DFT results

When MnOPmSe2 (P4/nmm) is calculated with r²SCAN, the nearest-neighbour Pm–O distance is 2.30 Å and the nearest-neighbour Mn–Se distance is 2.39 Å.
We ran r²SCAN on AgF6HfNa (P-31c) and found that its nearest-neighbour Hf–F distance is 2.01 Å, its nearest-neighbour Na–F distance is 2.29 Å and its nearest-neighbour Ag–F distance is 2.48 Å.